Computed values

formula & case & method & remark & reaction barrier measured from the adsorbed reactant [eV] & transition-state energy relative to the gas-phase reactant [eV] \\
\hline
reaction tmeda* → CH3N(CH2)CH2CH2N(CH3)CH3* + H* on Al/Co-terminated CoAl(110) & tmeda: tetramethylethylenediamine & r2SCAN+rVV10//rev-vdW-DF2 & the same calculation in rev-vdW-DF2 missed its lab check; the slab's lower magnetic state isn't used & 0.55 & -0.85 \\